First-principles data

compound & symmetry & case & functional & result & expt. \\
\hline
RuCoSi & F4̄3m & - & PBEsol & lowest optical phonon at the zone centre (negative if imaginary) 244.2 cm⁻¹ & - \\
rock-salt sodium bromide & Fm3̄m & +2% [001] uniaxial strain, lateral dimensions fixed & HSE06@PBE & computed band gap 5.23 eV & unstrained NaBr (Fm-3m): band gap 7.7 eV (single crystal) \\